Computed values

When MgCdZn5Te7 [R3m, #160] is calculated with GGA-PBEsol, the lowest zone-center optical phonon frequency (negative if imaginary) is 18.42 cm⁻¹.